Ti₂PbSrO₆ (Pmm2), keeping the SrPbZr₂O₆ lattice by DFT (PBE) (remark: doubtful) -> electron effective mass 1.01 m_e